Calculated properties

Calculations on the Nᵢ-V_Si complex in lanthanum disilicide (LaSi₂) [I4₁/amd] (in a hole beside the vacant site) with GGA-PBEsol (remark: not checked against measurements) yield an E_f − E_f,min for N sites, La-rich limit bounded by zero native defect formation energy of 0.00 eV, an E_f − E_f,min for N sites, Si-rich limit bounded by zero native defect formation energy of 0.99 eV and a formation energy relative to the most stable N site, at the midpoint of the chemical potential range of 0.26 eV.